| Formula | Symmetry | Theory | Remark | ΔH_f [eV per atom] | experiment |
|---|---|---|---|---|---|
| tetragonal HfNbO6Pb2 | P4/mmm, #123 | WC | doubtful: it includes the strain energy of another functional's geometry | -2.27 | - |
| trigonal Ba3O9SrTa2 | P-3m1, #164 | DFT (LDA) | doubtful: it includes the strain energy of another functional's geometry | -3.34 | - |
| hexagonal GeSb4Te7 | P-3m1 | MACE-MPA-0 (machine-learned potential) | doubtful: it includes the strain energy of another functional's geometry | -0.15 | formation enthalpy -135.32 kJ/mol (layered tetradymite-like, 298 K, silver-saturated, extrapolated from 455-505 K, EMF of galvanic cells) |
| RbAgI2 | P-3m1 | DFT-PBEsol | - | -0.92 | - |
| hexagonal HfMo2NbS8 | P-6m2, #187 | DFT (LDA) | doubtful: it includes the strain energy of another functional's geometry | -1.18 | - |
| monoclinic AsIn6P5 | Pm, #6 | PBEsol+D3(BJ) | doubtful: it includes the strain energy of another functional's geometry | -0.15 | - |
| tetragonal zinc oxide (ZnO) | P42/mnm, #136 | DFT-r2SCAN | doubtful: it includes the strain energy of another functional's geometry | -1.63 | ZnO (P63mc): formation enthalpy -348 kJ/mol (298 K) |
| tetragonal AlN2Ti | P4/mmm, #123 | DFT-PBEsol | - | -1.48 | - |
| Pb3Ge5 | Pm | DFT-PBE | - | 0.23 | - |
| tetragonal PbSe6SnTi2 | P4/mmm, #123 | SevenNet-l3i5 (machine-learned potential) | - | -0.60 | - |
| Na3VSb2Cl2 | Fmm2 | DFT-PBE | - | -0.66 | - |
| trigonal Al2As2GaP | P3m1, #156 | PET-OMAD-S (machine-learned potential) | - | -0.43 | - |
| monoclinic ordered Mg0.5Cd0.25Zn0.25O | C2/m, #12 | revPBE | doubtful: it includes the strain energy of another functional's geometry | -1.71 | - |
| rhombohedral C5Ti2V2W | R3m, #160 | DFT-PBEsol | doubtful: it includes the strain energy of another functional's geometry | -0.61 | - |
| CoCu | P-6m2 | DFT (LDA) | doubtful: it includes the strain energy of another functional's geometry | 0.18 | - |
| defect chalcopyrite mercury gallium telluride | - | DFT-r2SCAN | - | -0.37 | - |
| rhombohedral Ba2LaO6Sb | R-3, #148 | DFT-PBEsol | - | -2.75 | - |
| tetragonal O6OsTc | P4/mmm, #123 | DFT (LDA) | doubtful: it includes the strain energy of another functional's geometry | -1.55 | - |
| orthorhombic MoS8Ta2V | Pmm2, #25 | PBE+D3(BJ) | - | -1.06 | - |
| Mg2CoRhNi4C2 | I4/mmm | DFT-PBEsol | - | -0.18 | - |
| hexagonal nickel germanide (NiGe) | P63/mmc, #194 | DFT (LDA) | - | -0.36 | - |
| fluorite silica | - | MACE-MPA-0 (machine-learned potential) | - | -1.82 | SiO2 (quartz, P3121): formation enthalpy -217.5 kcal/mol (298 K) |
| trigonal C3Ge3HfSi5 | P3m1, #156 | DFT (LDA) | doubtful: it includes the strain energy of another functional's geometry | 0.07 | - |
| monoclinic AuSb4 | C2/c, #15 | TPSS | doubtful: it includes the strain energy of another functional's geometry | 0.08 | - |
| AlTaO4 | P-4m2 | DFT-r2SCAN | doubtful: it includes the strain energy of another functional's geometry | -3.01 | - |
| tetragonal SiTiY | P4/nmm, #129 | DFT-r2SCAN | doubtful: it includes the strain energy of another functional's geometry | -0.72 | - |
| Mg5Zn2O7 | C2/m | DFT-r2SCAN | - | -2.56 | - |
| trigonal ordered MoS1.5Te0.5 | P3m1, #156 | DFT (LDA) | doubtful: it includes the strain energy of another functional's geometry | -0.85 | - |
| trigonal C8Si7Ta | P3m1, #156 | DFT-PBE | - | -0.17 | - |
| monoclinic ordered In0.25Ga0.5Al0.25P | Pm, #6 | PET-OMat-S (machine-learned potential) | - | -0.40 | - |
| hexagonal BaRu2 | P6/mmm, #191 | DFT-PBEsol | - | 0.52 | - |
| triclinic Ca3O15Sr3V5 | P1, #1 | PBE+U | - | -2.88 | - |